Within HSE06 with spin–orbit coupling, the In0.25Al0.625Ga0.125N/GaN interface, coherently strained to (0001)-oriented ZnO (remark: this method failed a lab check: barrier for holes) is found to have a hole barrier from the first layer into the second of -0.301 eV.
the LaLu0.75Al0.25O3/Pb0.5Ba0.5HfO3 interface, coherently strained to (001)-oriented LaInO3 was studied in a dielectric-dependent hybrid with spin–orbit coupling (remark: the hole barrier from the first layer into the second missed its lab check), where its hole barrier from the first layer into the second equals -0.233 eV.
the Bi0.5La0.5AlO3/LaLu0.25Al0.75O3 interface, coherently strained to (001)-oriented LaLu0.25Al0.75O3 was studied in a dielectric-dependent hybrid with spin–orbit coupling, where its hole barrier from the first layer into the second equals 0.117 eV.
Within HSE06 with spin–orbit coupling, the MgTe0.625Se0.375/ZnTe interface, coherently strained to (001)-oriented ZnTe (remark: the hole barrier from the first layer into the second missed its lab check) is found to have a hole barrier from the first layer into the second of -0.863 eV.
the In0.6875Ga0.3125As0.875Sb0.125/In0.0625Al0.25Ga0.6875Sb interface, coherently strained to (001)-oriented InAs was studied in HSE06 with spin–orbit coupling, where its hole barrier from the first layer into the second equals -0.347 eV and its calculated first layer's gap equals 0.161 eV.
Within HSE06 with spin–orbit coupling, the Ge0.84375Si0.15625/Sn0.09375Si0.90625 interface, coherently strained to (001)-oriented Ge (remark: the electron barrier from the first layer into the second missed its lab check) is found to have a hole barrier from the first layer into the second of 0.383 eV and a calculated second layer's gap of 0.662 eV.
the In0.125Al0.1875Ga0.6875N/GaN interface, coherently strained to (0001)-oriented GaN was studied in HSE06 with spin–orbit coupling (remark: this method failed a lab check: barrier for holes), where its hole barrier from the first layer into the second equals 0.006 eV.
Within HSE06 with spin–orbit coupling, In0.125Al0.3125Ga0.5625N/In0.1875Al0.8125N on GaN(10−10) (remark: this method failed a lab check: barrier for holes) is found to have a hole barrier from the first layer into the second of 0.363 eV.
the Al0.9375In0.0625As/InSb0.3125P0.6875 interface, coherently strained to (001)-oriented InP was studied in HSE06 with spin–orbit coupling (remark: the electron barrier from the first layer into the second and hole barrier from the first layer into the second missed their lab checks), where its hole barrier from the first layer into the second equals -0.613 eV and its calculated second layer's gap equals 0.658 eV.
Al0.5Ga0.5N/In0.1875Ga0.8125N on GaN(0001) was studied in HSE06 with spin–orbit coupling (remark: this method failed a lab check: barrier for holes), where its hole barrier from the first layer into the second equals -0.522 eV.
Within HSE06 with spin–orbit coupling, the Zn0.5625Hg0.4375S/MgSe0.75S0.25 interface, coherently strained to (001)-oriented ZnSe (remark: the hole barrier from the first layer into the second missed its lab check) is found to have a hole barrier from the first layer into the second of 0.560 eV.
Within HSE06 with spin–orbit coupling, the GaN/Al0.625In0.375N interface, coherently strained to (10−10)-oriented ZnO (remark: this method failed a lab check: barrier for holes) is found to have a hole barrier from the first layer into the second of 0.233 eV.
the Ga0.5Al0.5N/In0.25Al0.6875Ga0.0625N interface, coherently strained to (0001)-oriented GaN was studied in HSE06 with spin–orbit coupling (remark: this method failed a lab check: barrier for holes), where its hole barrier from the first layer into the second equals -0.034 eV.
Within HSE06 with spin–orbit coupling, Al0.4375Ga0.5625N/In0.125Al0.375Ga0.5N on GaN(0001) (remark: this method failed a lab check: barrier for holes) is found to have a hole barrier from the first layer into the second of -0.113 eV.
In0.125Al0.6875Ga0.1875N/Al0.8125Ga0.1875N on GaN(0001) was studied in HSE06 with spin–orbit coupling (remark: this method failed a lab check: barrier for holes), where its hole barrier from the first layer into the second equals 0.034 eV.
Within HSE06 with spin–orbit coupling, the InAs/In0.875Ga0.125P0.625Sb0.375 interface, coherently strained to (001)-oriented InP is found to have a hole barrier from the first layer into the second of -0.246 eV and a calculated second layer's gap of 0.569 eV.
Within HSE06 with spin–orbit coupling, the InSb0.125As0.875/InSb0.5As0.5 interface, coherently strained to (110)-oriented InAs is found to have a hole barrier from the first layer into the second of -0.351 eV and a calculated second layer's gap of 0.142 eV.
Within HSE06 with spin–orbit coupling, the In0.3125Al0.4375Ga0.25N/GaN interface, coherently strained to (0001)-oriented GaN (remark: this method failed a lab check: barrier for holes) is found to have a hole barrier from the first layer into the second of -0.007 eV.
the In0.125Al0.25Ga0.625N/In0.125Al0.375Ga0.5N interface, coherently strained to (10−10)-oriented GaN was studied in HSE06 with spin–orbit coupling (remark: this method failed a lab check: barrier for holes), where its hole barrier from the first layer into the second equals 0.092 eV.
the Ga0.8125In0.1875N/GaN interface, coherently strained to (10−10)-oriented ZnO was studied in HSE06 with spin–orbit coupling (remark: this method failed a lab check: barrier for holes), where its hole barrier from the first layer into the second equals 0.053 eV.
Within HSE06 with spin–orbit coupling, the Ga0.4375In0.5625Sb/In0.9375Ga0.0625As0.25Sb0.75 interface, coherently strained to (110)-oriented InP0.375Sb0.625 is found to have a hole barrier from the first layer into the second of 0.085 eV and a calculated second layer's gap of 0.053 eV.
Within HSE06 with spin–orbit coupling, the Al0.8125In0.1875N/Ga0.8125In0.1875N interface, coherently strained to (10−10)-oriented GaN (remark: this method failed a lab check: barrier for holes) is found to have a hole barrier from the first layer into the second of -0.539 eV.
the Al0.8125In0.1875N/Ga0.75Al0.25N interface, coherently strained to (10−10)-oriented GaN was studied in HSE06 with spin–orbit coupling (remark: this method failed a lab check: barrier for holes), where its hole barrier from the first layer into the second equals -0.222 eV.
the In0.5625Ga0.4375As0.125Sb0.875/GaSb interface, coherently strained to (110)-oriented InAs was studied in HSE06 with spin–orbit coupling, where its hole barrier from the first layer into the second equals 0.102 eV and its calculated first layer's gap equals 0.262 eV.
Within HSE06 with spin–orbit coupling, the Ga0.9375Al0.0625N/Ga0.6875In0.3125N interface, coherently strained to (0001)-oriented ZnO (remark: this method failed a lab check: barrier for holes) is found to have a hole barrier from the first layer into the second of -0.246 eV.
Within HSE06 with spin–orbit coupling, the Ge/Sn0.09375Si0.90625 interface, coherently strained to (001)-oriented Ge (remark: the electron barrier from the first layer into the second missed its lab check) is found to have a hole barrier from the first layer into the second of 0.484 eV and a calculated second layer's gap of 0.662 eV.
Within HSE06 with spin–orbit coupling, the GaN/In0.125Al0.6875Ga0.1875N interface, coherently strained to (0001)-oriented GaN (remark: this method failed a lab check: barrier for holes) is found to have a hole barrier from the first layer into the second of 0.385 eV.